Computed values

α-cristobalite SiO2 (101) with silanol number α_OH = 4.9 nm⁻² (single silanols), C atom (in C8H19MoN2S; bonded to 3 H and C; one of 6 alike) of the adsorbed product of the step O-Mo(NtBu)2(NMe2)* + H2S → O-Mo(NtBu)2(SH)* + HNMe2 (earlier: Mo(NtBu)2(NMe2)2 binds at O-H and loses NMe2 as HNMe2), adsorbed at a surface density of 0.61 × 10¹⁴ per cm²
functional: HSE06 ΔSCF on r2SCAN+rVV10 geometries
remark: its lab check passed, but had no case like this; the product may have lower forms
C 1s binding energy (referenced to the vacuum level of the adsorbate-free surface, calibrated to one measured line): 290.08 eV

(-111)-oriented monoclinic HfO2 after surface hydroxylation (2.3 × 10¹⁴ terminal and 2.3 × 10¹⁴ bridging OH groups/cm²), C atom (bonded to 3 H and Si; C-Si 1.87 Å) of intact adsorbed SiMe2Cl2, adsorbed at a surface density of 0.76 × 10¹⁴ per cm²
functional: r2SCAN ΔSCF on r2SCAN+rVV10 geometries
remark: its lab check passed, but had no case like this; partly dissociated, with a bond stretched by over 18%; at best metastable, as a reacted form is lower
C 1s binding energy (referenced to the vacuum level of the adsorbate-free surface, calibrated to one measured line): 289.30 eV

hydroxylated α-Al2O3(0001), with 15.3 bridging OH per nm², C atom (in a molecule with no bond to the surface; bonded to 2 H, C and S) of intact adsorbed HexSH, coverage 0.73 per nm²
functional: HSE06 ΔSCF on r2SCAN+rVV10 geometries
remark: its lab check passed, but had no case like this
C 1s binding energy (referenced to the vacuum level of the adsorbate-free surface, calibrated to one measured line): 290.06 eV

bare Cu(111), C atom (bonded to H and 2 C; one of 5 alike) of intact adsorbed SiPh(OMe)3, coverage 0.67 per nm²
functional: r2SCAN ΔSCF on r2SCAN+rVV10 geometries
remark: its lab check passed, but had no case like this
BE(C 1s) relative to the Fermi edge with single-line experimental calibration: 284.35 eV

clean anatase TiO2(101), C atom (bonded to 3 H and Si; one of 3 alike) of intact adsorbed SiMe3Cl, adsorbed at a surface density of 0.86 × 10¹⁴ per cm²
functional: r2SCAN ΔSCF on r2SCAN+rVV10 geometries
remark: its lab check passed, but had no case like this; at best metastable, as a reacted form is lower
C 1s binding energy (referenced to the vacuum level of the adsorbate-free surface, calibrated to one measured line): 290.08 eV